DFT results

Calculations on a Rb₂TiF₅(010) slab [Immm, no. 71] (slab thickness = 9.5 Å) with DFT-r2SCAN yield a surface energy per unit area of 0.51 J/m2.